Simulation summary

formula, symmetry, case, theory, remark, energy relative to the P-6m2 ordering with 33% unlike pairs [meV atom⁻¹]
In2SSe, "P-6m2, hexagonal", "P-6m2 ordering, 0% unlike pairs", PBE+D3, doubtful: it includes the strain energy of another functional's geometry, -0.181
Ga2SSe, "P-6m2, hexagonal", "P-6m2 ordering, 0% unlike pairs", PBE+D3, doubtful: it includes the strain energy of another functional's geometry, 0.077